We ran r2SCAN+SOC on Ti4NbMo3C4 (R3m) and found that its density of electronic states g(E) within roughly 0.4 eV on either side of the Fermi level is 0.752 states/eV per atom.
We ran optB88-vdW on W substituting for Ta in Ta2Pd9Zn (P4/mmm) (1 in 8) and found that its density of electronic states g(E) within roughly 0.4 eV on either side of the Fermi level is 0.548 states/eV per atom.
We ran DFT-PBEsol on ZnCoHf4 (P4/mmm) and found that its density of electronic states g(E) within roughly 0.4 eV on either side of the Fermi level is 0.733 states/eV per atom, its electron spin polarization in an energy window around EF is -5.79 %, its GH is 57.60 GPa, its isotropic Young's modulus in the Voigt–Reuss–Hill (VRH) scheme is 150.7 GPa, its elastic stiffness coefficient c11 is 220.3 GPa and its elastic stiffness coefficient c12 is 87.40 GPa.
We ran optB88-vdW on Ba2Al (I4/mmm) and found that its density of electronic states g(E) within roughly 0.4 eV on either side of the Fermi level is 0.868 states/eV per atom.
When V7Ta6 (R-3m) is calculated with DFT-r2SCAN, the density of electronic states g(E) within roughly 0.4 eV on either side of the Fermi level is 0.958 states/eV per atom.
When Ga6Au3Sr2 (P-62m) is calculated with AM05, the density of electronic states g(E) within roughly 0.4 eV on either side of the Fermi level is 0.393 states/eV per atom.
We ran HSE12s on In2ZnTi (P4/mmm) and found that its density of electronic states g(E) within roughly 0.4 eV on either side of the Fermi level is 0.288 states/eV per atom, its GH is 52.18 GPa, its isotropic Young's modulus in the Voigt–Reuss–Hill (VRH) scheme is 131.8 GPa, its elastic stiffness coefficient c11 is 167.3 GPa, its elastic stiffness coefficient c12 is 53.63 GPa and its elastic stiffness coefficient c13 is 56.21 GPa.
We ran DFT-PBEsol on In4Pd3RhSr2 (C222) and found that its density of electronic states g(E) within roughly 0.4 eV on either side of the Fermi level is 0.523 states/eV per atom.